Calculated properties

Crystal  Space group  System  Theory  Remark  ¹⁰¹Ru quadrupole coupling constant CQ [MHz]
monoclinic hafnium oxide  P21/c  Ru_{i}, charge +2, spin 1, about Ci symmetry, nucleus: Ru with 4 O at 2.00 Å and 2 Hf at 2.56 to 2.57 Å, part of the defect and with the most spin  DD-PBE0 on HSE06 geometries  not checked against measurements; the ground state is unsure  206